Computed values

| compound | symmetry | functional | average distance between Nb and its 12 nearest neighbours [Å] | average distance between Ti and its 12 nearest neighbours [Å] |
|---|---|---|---|---|
| Al8NbTi2 | Cm, #8 | PBE | 2.852 | 2.841 |